When Ge at an Al site of the [001] Σ5 (310) symmetric tilt grain boundary in θ-CuAl2 (1 solute atom per 0.91 nm²) is calculated with RPBE (remark: not checked against measurements), the segregation energy from a substitutional site in bulk CuAl2 (negative if bound) (most stable site) is -0.13 eV.
We ran r2SCAN on Ni substituting for Al at the coincidence interface of Al-terminated θ-CuAl2(001) with O-terminated α-quartz SiO2(0001) (substituting on the most compressed Al site, one solute atom per 1.08 nm², matched at 3:5 surface cells, rotated by 15°, SiO2 strained by 3.5% and -0.4%) (remark: not checked against measurements; an idealized interface, with no sites tried inside the SiO2; the partner has distorted; may depend strongly on the coverage) and found that its segregation energy from a substitutional site in bulk CuAl2 (negative if bound) is -0.77 eV.